Formula  Symmetry  Theory  Result
La6Ge2Bi  Immm  r²SCAN  magnetisation 0.12 T; spin polarisation at Fermi level 33 %
Ga7Ni16Sc6  Fm-3m  r²SCAN  volume 13.5 Å³ per atom
PtIr2Ti3  P4/mmm  r²SCAN  bulk modulus 227 GPa
NpIn2RbBr6  R3  r2SCAN+U  energy above hull 50 meV/atom; density 4.18 g/cm³